Crystal, Symmetry, System, Theory, Remark, Result, lab value
rhombohedral LiPo₂Y, R-3m, -, PBEsol, -, direction-averaged hole mass m_h (harmonic mean) 0.272 m_0, -
orthorhombic Ag₂BGaSe₄, Ama2, -, SevenNet-0 (machine-learned potential), -, maximum phonon frequency at Γ (simulation cell) 569.4 1/cm; ΔE relative to the I-4 configuration 34.34 meV/atom, -
trigonal AsGa₂Sb, P3m1, using the Ga₂PSb cell parameters, HISS, -, calculated lowest direct band-gap energy E_dir 0.515 eV, "unstrained GaAs0.5Sb0.5 (alloy, F-43m): band gap = 0.81 eV"
orthorhombic CHf₃N₃Nb, Amm2, under biaxial strain of -1.5% in the (001) plane, HSE06, -, calculated E_g 0.0 eV, -
Rh10SnGe5, Pm, +3% biaxial strain in the (001) plane, r2SCAN, -, length of lattice vector a 5.703 Å; cell parameter along the b axis 4.114 Å; length of lattice vector c 10.08 Å; ρ_calc 10.61 g cm⁻³; ⟨d_NN⟩ 2.451 Å; minimum distance from Sn to its nearest neighbors 2.661 Å, -
hexagonal GeMnPt, P6₃/mmc, -, PBEsol, doubtful, "E_MCA (positive: easy axis, negative: easy plane) 0.454 meV/atom; MAE per unit volume (positive for easy-axis anisotropy) 5.035 MJ/m³", -
cubic BiO₆Pb₂Sc, Fm-3m, using the Ba₂ScBiO₆ cell parameters, DD-r2SCANH, -, calculated E_g 3.6 eV, -
monoclinic As₂GaIn₅Sb₄, Cm, under biaxial strain of -0.5% in the (010) plane, PET-OMat-S (machine-learned potential), -, V/N 33 Å³/atom, -
trigonal F₆K₂Sn, P-3m1, -, r2SCAN, -, V/N 15 Å³/atom, -
monoclinic F₂H₂OV₂, C2/c, applied [010]–[001] shear of +2.4%, HSE06, -, magnetic moment per atom 0.6 μB/atom, -
MnTaSe3, P21/m, -, rVV10, -, ρ_calc 7.376 g cm⁻³; ⟨d_NN⟩ 2.540 Å; length of lattice vector a 7.013 Å; cell parameter along the b axis 3.457 Å; length of lattice vector c 9.364 Å; β angle of the conventional unit cell 110.3 deg, -
trigonal AlAsGaSb, P3m1, -, PBEsol, -, elastic stiffness coefficient c44 26.02 GPa; ν_VRH 0.272; estimated Vickers hardness (empirical correlation) 4.720 GPa; polycrystalline longitudinal sound velocity 4.612 km/s; polycrystalline transverse sound velocity 2.582 km/s; θ_D^el 288.9 K, -